First-principles data

With optB88-vdW//r2SCAN+rVV10, we obtain for the reaction [C5H6O2]H* + Ru(dmpd)2 → [C5H6O2]Ru(dmpd)* + Hdmpd (Ru(dmpd)2 = bis(2,4-dimethylpentadienyl)ruthenium) at a full inhibitor layer of acetylacetone (enol) (bound by Hacac → C5H7O2* + ½ H2; 2.5 per nm²), less one molecule per cell, on Ru (0001), bare (in-plane cell area 1.57 nm²) (remark: not checked against measurements; from a constrained structure, not a true saddle) a transition-state energy (relative to the separated reactants) of 0.45 eV and an activation barrier (from the adsorbed state) of 1.65 eV. With rev-vdW-DF2//r2SCAN+rVV10, we obtain for the reaction Ru(tmm)(CO)3 → Ru(tmm)(CO)2* + CO (Ru(tmm)(CO)3 = tricarbonyl(trimethylenemethane)ruthenium) at a full inhibitor layer of acetic acid (bound by AcOH + OH* → C2H3O2* + H2O; 3.4 per nm²), less one molecule per cell, on amorphous SiO2 with 4.1×10¹⁴ OH/cm² (in-plane cell area 1.45 nm²) (remark: not checked against measurements; one patch of a glass that a learned potential made; the slab has a lower form) a transition-state energy (relative to the separated reactants) of 1.29 eV, an activation barrier (from the adsorbed state) of 1.82 eV, a shift of the transition-state energy by the inhibitor (inhibited less uninhibited surface, each at its best site) of 0.21 eV, a reaction energy (from the separated reactants to the adsorbed products) of 1.16 eV and a reaction energy (from the separated reactants to the separated products) of 1.40 eV. With rev-vdW-DF2//r2SCAN+rVV10, we obtain for the reaction Mo(cht)(CO)3 → C10H7MoO3* + H* (by C-H scission; Mo(cht)(CO)3 = tricarbonyl(cycloheptatriene)molybdenum) at a full inhibitor layer of trimethoxy(propyl)silane (bound by Si(nPr)(OMe)3 → SiC5H13O2* + CH2O* + ½ H2; 2.0 per nm²) on W (110), bare (in-plane cell area 1.48 nm²) (remark: not checked against measurements; an unconfirmed saddle; the inhibitors move aside, over an unknown barrier) a transition-state energy (relative to the separated reactants) of 1.52 eV, an activation barrier (from the adsorbed state) of 2.29 eV and a shift of the transition-state energy by the inhibitor (inhibited less uninhibited surface, each at its best site) of 6.77 eV. Calculations on the reaction O-H* + SiHCl3 → O-SiHCl2* + HCl on amorphous Al2O3 with 7.2×10¹⁴ OH/cm² (in-plane cell area 1.11 nm²) with optB88-vdW//r2SCAN+rVV10 (remark: r2SCAN+rVV10 missed its lab check on barriers; one patch of a glass that a learned potential made; other bonds change too; the slab has a lower form) yield a transition-state energy (relative to the separated reactants) of -0.87 eV.